Computed values

PET-MAD-S 1.6 (machine-learned potential) predicts that tetragonal IrAl2Nb (P4/mmm) (remark: without LO-TO splitting) has a highest zone-center phonon of 387 cm⁻¹.